Calculated properties

At the r2SCAN meta-GGA level, ZnAuCe (Pnma) shows a shear modulus μ of 24.1 GPa, an elastic modulus of 65.1 GPa, a Poisson's ratio σ of 0.35, a crystallographic density Dx of 10.2 g/cm³, a hydrostatic bulk modulus of 68.8 GPa and a universal anisotropy index A^U of 0.64. At the r2SCAN meta-GGA level, Al4AuCu3La2 (P-4m2) shows a Vzz at the La nucleus of 5.20 ×10²¹ V/m², a η of the EFG at La of 0.05, an unsigned quadrupole coupling constant (QCC) of La of 25.9 MHz and a maximum lanthanum nuclear quadrupole resonance (NQR) frequency of 5.54 MHz.